First-principles data

Calculations on C$_4$H$_{18}$Cl$_6$Hg$_3$N$_2$O$_2$S$_2$ (No. 2) with r²SCAN+rVV10 yield a mean net atomic charge of N from Bader analysis of -1.14 e, a mean net atomic charge of H from Bader analysis of 0.34 e, a mean net atomic charge of Hg from Bader analysis of 0.79 e, a mean net atomic charge of C from Bader analysis of 0.10 e, a mean net atomic charge of O from Bader analysis of -1.24 e and a mean net atomic charge of S from Bader analysis of -0.18 e.